First-principles data

1. C7H14Cl2N4O2Zn in P-1, No. 2: r²SCAN+rVV10 average atomic basin volume of zinc from Bader analysis 12.5 Å3, average atomic basin volume of carbon from Bader analysis 7.3 Å3, average atomic basin volume of oxygen from Bader analysis 12.8 Å3, average atomic basin volume of nitrogen from Bader analysis 14.3 Å3, average atomic basin volume of hydrogen from Bader analysis 5.6 Å3, average atomic basin volume of chlorine from Bader analysis 33.3 Å3
2. Pd2ZnAl in P4/mmm: r²SCAN N(E_F) 0.34 per eV per atom
3. PdGaF6 in P-1, No. 2: HSE06 calculated E_gap 2.8 eV
4. TiTa2Nb3 in C2/m: r²SCAN hyperbolic bandwidth 0.00 eV, avg. Im ε_inter for λ from 800 to 2500 nm 44
5. zircon-type europium arsenate, 151Eu Mössbauer spectrum: r²SCAN δ_IS (Eu, rel. to EuF3) 1.8 mm/s
6. Ba2HfTaO6 in Fm-3m, No. 225: r²SCAN V/N 14 Å³/atom
7. LaAu4 in I4/mmm, No. 139: r²SCAN average partial charge on lanthanum by Bader partitioning 1.77 e, average partial charge on gold by Bader partitioning -0.44 e
8. SmAuAs2 in Pnma: r²SCAN shortest As–As bond length 2.58 angstrom, distance between the nearest gold and arsenic atoms 2.70 angstrom, distance between the nearest samarium and arsenic atoms 2.97 angstrom